Simulation summary

When an N atom (bonded to 2 C and Si, and to Si of the surface) of intact adsorbed SiMe3(NMe2) on bare β-Si3N4 (0001) surface (adsorbate coverage of 0.67 per nm²) is calculated with r2SCAN ΔSCF on r2SCAN+rVV10 geometries (remark: its lab check passed, but had no case like this; the surface is metastable, as it has a lower form; at best metastable, as a reacted form is lower), the N 1s binding energy (referenced to the vacuum level of the adsorbate-free surface, calibrated to one measured line) is 405.76 eV, the binding energy offset of the nitrogen 1s photoemission peak from the substrate's own peak is 3.12 eV, the ΔBE_initial(N 1s) vs. substrate peak is 2.87 eV and the final-state term of ΔEB(N 1s) relative to the substrate peak is 0.25 eV.
We ran DFT-PBEsol on the band of the umbrella of GeH3 bonded to Si (one mode per cell) at the reacting site after the step GeH4(g) → GeH3* + H* (at the two atoms of one dimer (bare Si and bare Si)) on clean Si0.5Ge0.5(001)-2×1 (2.5 nm² surface cell) (remark: the product may have lower forms) and found that its ω_harm is 737 cm^-1.
When atomic H adsorbed on diamond(100)-(2×1), with one H on each dimer atom (0.99 adsorbates per nm²) is calculated with r2SCAN+rVV10, the shortest non-bonded adsorbate H to surface H distance is 2.28 Å.
When the gas-phase reaction SiMe3Et → SiMe2Et + Me is calculated with CCSD(T)//PBE0-D3(BJ), the bond-breaking enthalpy at 298 K is 383.8 kJ/mol.
We ran scalar-relativistic r2SCAN on the Ga–Sn pair (neutral atoms, isolated) (lowest-energy spin-unrestricted solution found) and found that its S² expectation value at an internuclear distance of 2.2 Å is 3.75 and its S² expectation value at an internuclear distance of 2.4 Å is 3.76.
We ran HSE06 + transition-state theory with a kT/h prefactor on oxygen vacancy (V_O) close to the interface between amorphous SiO2 and amorphous InGaZnO4 (2.2 Å into the amorphous InGaZnO4 from interface 2, total charge +1, reaction: H in the O vacancy → the vacancy + H on a nearby anion) (remark: one path at one site in one model; the products have a lower arrangement; not checked against measurements) and found that its zero-point-corrected log10 of the reverse reaction rate in s⁻¹ at 125 °C is 0.6 and its zero-point-corrected log10 of the reverse reaction rate in s⁻¹ at 400 °C is 5.8.
We ran LAK on r2SCAN geometries on an O atom (neighbours Ga at 1.89 Å (which has 4 O), In at 2.14 Å (5 O), In at 2.15 Å (5 O); 2.33 Å from the defect) at an O vacancy holding one H (charge -1; as H on metal; the missing O was bonded to 1 In, 1 Ga and 1 Zn; nearest metals In at 2.2 Å, In at 2.6 Å, Ga at 3.3 Å, Zn at 3.6 Å and Ga at 3.8 Å) in amorphous InGaZnO_x (In/Ga/Zn molar ratio 2/1/1) (remark: such values missed their lab check; a learned potential made the glass; it may ionize in a larger cell; metals trap two of the electrons, and in HSE06 such forms are almost never as stable as charge +1; includes a lasting rearrangement of the glass) and found that its NQCC C_Q for ¹⁷O is 5.60 MHz and its quadrupolar asymmetry is 0.49.
When a Ru atom (bonded to 1 F at 2.42 Å and 9 Ru at 2.57 to 2.77 Å; bonded to the added F; in the electrode's outer plane) at F on O's site (2.4 Å into the amorphous SiO2 from the electrode's outer plane) in a stack of Ru(0001)/a-SiO2/Ru(0001) stack with 1.1 extra O atoms per nm² is calculated with LAK ΔSCF on r2SCAN geometries (remark: atoms' shifts narrowly missed their lab check; one small model of the interface), the Ru 3d core-level shift (CLS) referenced to the same atom in the defect-free cell is -0.32 eV.
We ran HSE06-D3(BJ)//r2SCAN+rVV10 on the reaction Zr(NMe2)3* + F* → Zr vacancy + ZrF(NMe2)3(g) at a top Zr atom (originally bonded to already come out onto the surface, 6.4 Å from its site, and has 6 F) on fluorinated m-ZrO2(-111), F areal density 18.0 × 10¹⁴ cm⁻² (1.33 nm² supercell with the surface rebuilt) (remark: not checked against measurements; includes a rearrangement of the surface; the surface has many rebuilt forms, and lower ones may exist; the surface is metastable, as it has a lower form) and found that its desorption energy of the etching product is 2.91 eV.
We ran PBE0-D3(BJ)//ωB97X-D3(BJ) on the gas-phase dissociative ionization e⁻ + ZrCl3(NC4H8) → ZrCl3⁺ + NC4H8 + 2 e⁻ (ligand: pyrrolidino) (remark: not checked against measurements) and found that its Eth (thermochemical, 0 K) is 11.54 eV.
We ran harmonic transition-state theory on rev-vdW-DF2 on the process MoO(NH2)(a) → Mo(NH)(OH)(a) on a β-Mo2N(001) slab terminated by Mo/N (remark: this method missed its lab check on barriers; a much lower path may exist) and found that its log10 of the forward rate coefficient in s⁻¹ at 200 °C is -13.0, its log10 of the forward rate coefficient in s⁻¹ at 300 °C is -8.5, its log10 of the forward rate coefficient in s⁻¹ at 400 °C is -5.3 and its log₁₀ of the backward rate constant kb (s⁻¹) at 300 °C is -3.9.
When a Zn atom (bonded to 4 O at 1.91 to 2.00 Å) in amorphous InGaZnO_x (In/Ga/Zn molar ratio 2/1/2) (pristine structure from quench run 1) is calculated with HSE06 on r2SCAN geometries (remark: such values missed their lab check; a learned potential made the glass), the zinc-67 quadrupolar coupling C_Q is -18.8 MHz.
We ran r2SCAN+rVV10 on pseudomorphic Rh on V(100) (3 monolayers) (remark: the slab's magnetism may be an artefact) and found that its work function is 4.43 eV, its shortest interfacial bond length to substrate V is 2.50 Å, its mean Bader charge per first-layer atom is -0.77 e, its absolute Hirshfeld spin moment per atom of the top layer is 1.52 μ_B and its d-band center of the topmost atomic layer (EF = 0) is -1.85 eV.
When t-phase Hf0.5Zr0.5O2 (P42/nmc) with 12.5% Sc (cation-site basis) and 3.12% compensating O vacancies (O-site basis) (lattice-matched to the polar phase's (111) plane under 0% biaxial strain, own minimum-energy orientation, cation disorder from a single Hf14Zr14Sc4O62 SQS) is calculated with HSE06 on r2SCAN+rVV10 geometries (remark: not checked against measurements), the calculated Eg (counting any defect levels) is 5.70 eV.
We ran ωB97X-D3(BJ) on the gas-phase oxidative addition Ru(tmm)(CO)2 + SiH2Cl2 → Ru(SiH2Cl)(tmm)Cl(CO)2 (tmm: trimethylenemethane) and found that its Hirshfeld partial charge on the Ru atom of the first reactant is 0.34 e, its R_Si–Cl (reacting bond in reactant 2) is 2.04 Å, its MBO of the reacting Si–Cl bond in reactant 2 is 1.18 and its q(Si) (Hirshfeld, second reactant) is 0.35 e.
When the reaction O-AlMe2* + H2O → O-AlMe(OH)* + CH4 (co-reactant's ligand exchange; following O-H* + AlMe3 → O-AlMe2* + CH4; the grafted Al is bonded to one O and one OH of the surface) on hydroxylated α-cristobalite SiO2(101) with 4.9 single silanols per nm² (1.63 nm² supercell) is calculated with r2SCAN+rVV10 (remark: this method missed its lab check on barriers), the activation barrier from the adsorbed state is 0.72 eV, the ETS − E(separated reactants) is -0.22 eV and the reverse reaction barrier relative to the adsorbed product state is 0.99 eV.